First-principles data

Crystal & Space group & Case & Method & Remark & Result \\
\hline
LaPtIn & P-62m, #189 & (11-21) face, terminated by PtIn over La & DFT (r2SCAN) & - & work function 3.7 eV \\
wolframite-type scandium orthotantalate & P2/c, #13 & O vacancy, 4g (0.28, 0.39, 0.06) & DD-RSH-CAM & further charges may be stable & zero phonon line (hole capture at charge +1) 4.53 eV; relaxation energy (hole capture at charge +1) 1.33 eV; mean phonon energy (hole capture at charge +1) 57 meV; lower bound on the Huang Rhys factor (hole capture at charge +1) 23.1; classical barrier to nonradiative capture (hole capture at charge +1) 1.93 eV; emission peak if radiative (hole capture at charge +1) 3.20 eV \\